DFT results

1. MoS2 in R-3m: r2SCAN+SOC calculated electronic band gap 0.00 eV
2. CaMgGe in P-62m: SOGGA11 Debye temperature from elastic constants 389.6 K
3. zinc-blende CdTe in F-43m, #216, shear strain of +4.5% between the [001] and [110] directions: HSE06 calculated electronic band gap 1.38 eV [expt.: unstrained CdTe (sphalerite, F-43m): band gap 1.5 eV (at Γ)]
4. Y2TaCo2 in Immm, #71, (001) plane strained biaxially by +1.5%: r2SCAN lattice parameter along the a axis 3.868 angstrom, b 5.567 angstrom, c-axis length 9.048 angstrom, density ρ 8.124 g/cm³, average nearest-neighbor distance ⟨dNN⟩ 2.655 angstrom, minimum first-shell coordination distance d_min of Ta 2.483 angstrom
5. Sr3Pd in P6322, #182: r2SCAN ΔHf -0.37 eV atom⁻¹
6. Pb3SiSe in Imma, on the lattice of Ba3SiSe: PBEsol electronic DOS in a window of about ±0.2 eV centered on the Fermi energy 0.593 states/eV per atom
7. Ba2TiSnO6 in Fm-3m, #225: HSE06 lattice parameter along the a axis 5.728 angstrom, c-axis length 8.101 angstrom, density ρ 6.713 g/cm³, average nearest-neighbor distance ⟨dNN⟩ 2.163 angstrom
8. MnPd3PtNi3 in P-4m2: r2SCAN (remark: doubtful) magnetic moment 0.91 μ_B/atom